Calculated properties

With hybrid DFT (HSE06), we obtain for a phosphorus-for-silicon substitution (P<sub>Si</sub>) in low quartz (silicon(IV) oxide) (defect charge 0, electron spin 1/2, point symmetry ~C2) (remark: this charge is never the stable one) a net spin on all the O atoms of 0.46 electrons, a net spin on all the P atoms of 0.53 electrons and a net spin on all the Si atoms of 0.01 electrons.